- F interstitial in amorphous In-Ga-Zn-O (In:Ga:Zn = 2:1:3), site where it relaxes to a fluoride ion in charge state -1, d(F–Zn) = 2.02, 2.40 Å, d(F–In) = 2.14 Å, EF = E_CBM, μ_F = ½E(F2): HISS (remark: a learned potential made the glass; not checked against measurements; one site in one model) defect formation energy E^f[X^q] for q = -1 -3.87 eV
- CH2CH2OH on Co(0001): optB88-vdW//rev-vdW-DF2 (remark: the same calculation in rev-vdW-DF2 missed its lab check) ΔE_form with CH4, H2O and H2 gases as the energy reference 1.68 eV
- SiClN(CH3)2* on Si/Ti-terminated Ti5Si3(0001): optB88-vdW//rev-vdW-DF2 (remark: the same calculation in rev-vdW-DF2 missed its lab check; the program warned about an electronic state; some starts fell apart, so it may be short-lived) formation energy against CH4(g), NH3(g), SiH4(g), HCl(g) and H2(g) -1.89 eV
- Zn(acac) adsorbed on Ni(111), acac: acetylacetonate: RPBE//rev-vdW-DF2 (remark: the same calculation in rev-vdW-DF2 missed its lab check) energy of formation from Zn(s), CH4(g), H2O(g) and H2(g) 5.45 eV
- H_ad on Mo(321): r2SCAN+rVV10//rev-vdW-DF2 (remark: the same calculation in rev-vdW-DF2 missed its lab check) formation energy w.r.t. H2 gas -0.90 eV
- hole-induced peroxide defect (self-trapped holes, net charge +2) in amorphous In-Ga-Zn oxide of atomic ratio In:Ga:Zn = 2:1:2, on atoms within a few Å of an O site at the top of the valence band, originally bonded to Ga at 1.90 Å, Zn at 1.94 Å, Zn at 2.04 Å, In at 2.11 Å, Fermi level at the conduction band minimum, against the perfect film: r2SCAN (remark: a learned potential made the glass; not checked against measurements, and a related check on crystals missed; one site in one model; includes a lasting rearrangement of the glass; the holes would rather be in the valence band) defect formation energy E^f[X^q] for q = +2 2.84 eV
- Al(C2H5)Br adsorbed on Al-terminated Al3Ta(110): optB88-vdW//rev-vdW-DF2 (remark: the same calculation in rev-vdW-DF2 missed its lab check) energy of formation from Al(s), HBr(g), CH4(g) and H2(g) -0.94 eV
- O(ads) on Rh(111) precovered with C5H5 at 1.9 groups/nm², in-plane cell area 1.57 nm²: r2SCAN+rVV10//rev-vdW-DF2 (remark: the same calculation in rev-vdW-DF2 missed its lab check on clean surfaces; the slab's lower magnetic state isn't used) ΔEf [H2O(g)/H2(g) reference] 0.15 eV